DFT results

Y₂Si₂O₇ (Fd-3m, #227) (uniaxially strained by -0.5% along [110]) was studied in r2SCAN, where its computed smallest valence-to-conduction band gap at the same k-point equals 5.668 eV.
Within r2SCAN, GaBr₂I (C2/m, #12) (under 6 GPa) is found to have a computed smallest valence-to-conduction band gap at the same k-point of 2.956 eV.
Within HSEsol, MgCd₃S₄ (P2₁/m, #11) is found to have a computed smallest valence-to-conduction band gap at the same k-point of 1.625 eV.
Within HSE06, Mg₄SSe₂Te (C222, #21) is found to have a computed smallest valence-to-conduction band gap at the same k-point of 3.266 eV.
Sn₅S₄Se₆ (P3m1, #156) was studied in LC-ωPBE, where its computed smallest valence-to-conduction band gap at the same k-point equals 6.011 eV.
CaRhO₆Br (P312, #149) was studied in HSE06, where its computed smallest valence-to-conduction band gap at the same k-point equals 2.852 eV, its directionally averaged hole effective mass (harmonic mean) equals 2.514 m0, its Hill shear modulus equals 60.26 GPa, its E_VRH equals 154.9 GPa, its elastic modulus C11 equals 284.7 GPa and its elastic modulus C12 equals 133.5 GPa.
Ca2TeSe (P4/mmm) was studied in r2SCAN+rVV10, where its computed smallest valence-to-conduction band gap at the same k-point equals 0.593 eV.
SnSi3 (P-4m2) was studied in r2SCAN+SOC, where its computed smallest valence-to-conduction band gap at the same k-point equals 0.609 eV.
WMo2Se6 (P-6m2) was studied in GFN1-xTB (tight binding) (remark: doubtful: it relaxed to a cell whose proportions differ from the given one's by over 8%), where its computed smallest valence-to-conduction band gap at the same k-point equals 1.209 eV.
In experiments on Kr (solid, Fm-3m) at ambient pressure, the band gap is 11.7 eV (20 K, optical absorption). Kr (Fm-3m) (at 4 GPa) was studied in DD-RSH-CAM, where its computed smallest valence-to-conduction band gap at the same k-point equals 11.78 eV.
MgPb₂Zn₃Te₆ (Pmm2, #25) was studied in HSE06, where its computed smallest valence-to-conduction band gap at the same k-point equals 1.446 eV.
double perovskite Ba₂CdWO₆ (under 12 GPa) was studied in HSE06@PBE, where its computed smallest valence-to-conduction band gap at the same k-point equals 5.038 eV.